Calculations on ordered In0.5Al0.5Sb in I-42d with r2SCAN yield a hole Fröhlich polaron binding energy of 4 meV and a Fröhlich polaron binding energy Ep (electron) of 2 meV.
Calculations on ZnO2 in Pa-3 with r2SCAN yield a hole Fröhlich polaron binding energy of 159 meV and a Fröhlich polaron binding energy Ep (electron) of 191 meV.
Calculations on Y2CaO4 in Fd-3m with r2SCAN yield a hole Fröhlich polaron binding energy of 303 meV and a Fröhlich polaron binding energy Ep (electron) of 176 meV.
With r2SCAN, we obtain for melilite-type MgSr2Ge2O7 a Fröhlich polaron binding energy Ep (electron) of 128 meV.
Calculations on alpha-Si3N4 with r2SCAN yield a hole Fröhlich polaron binding energy of 278 meV and a Fröhlich polaron binding energy Ep (electron) of 138 meV.
Calculations on In2TeSe4 in I4/m with r2SCAN yield a hole Fröhlich polaron binding energy of 53 meV and a Fröhlich polaron binding energy Ep (electron) of 14 meV.
With r2SCAN, we obtain for sulvanite-type TaCu3Te4 a hole Fröhlich polaron binding energy of 1 meV and a Fröhlich polaron binding energy Ep (electron) of 2 meV.
With r2SCAN, we obtain for ordered MoSe1.5S0.5 in P3m1 a hole Fröhlich polaron binding energy of 1 meV and a Fröhlich polaron binding energy Ep (electron) of 1 meV.
Calculations on InBiSe2 in R3m with r2SCAN yield a hole Fröhlich polaron binding energy of 10 meV and a Fröhlich polaron binding energy Ep (electron) of 10 meV.
Calculations on Al6Ge5 in R-3c with r2SCAN yield a hole Fröhlich polaron binding energy of 4 meV and a Fröhlich polaron binding energy Ep (electron) of 3 meV.
Calculations on dolomite CaMg(CO3)2 in R-3 with r2SCAN yield a hole Fröhlich polaron binding energy of 722 meV and a Fröhlich polaron binding energy Ep (electron) of 326 meV.
With r2SCAN, we obtain for stannite Cu2HgGeS4 in I-42m a hole Fröhlich polaron binding energy of 13 meV and a Fröhlich polaron binding energy Ep (electron) of 5 meV.
Calculations on Rb2CaH4 in I4/mmm with r2SCAN yield a hole Fröhlich polaron binding energy of 434 meV and a Fröhlich polaron binding energy Ep (electron) of 279 meV.
With r2SCAN, we obtain for ordered Mg0.125Zn0.875O in Cm a hole Fröhlich polaron binding energy of 166 meV and a Fröhlich polaron binding energy Ep (electron) of 60 meV.
With r2SCAN, we obtain for BeGeAsP in I212121 a hole Fröhlich polaron binding energy of 5 meV and a Fröhlich polaron binding energy Ep (electron) of 5 meV.
Calculations on SnMg2GeP4 in I-4 with r2SCAN yield a hole Fröhlich polaron binding energy of 16 meV and a Fröhlich polaron binding energy Ep (electron) of 15 meV.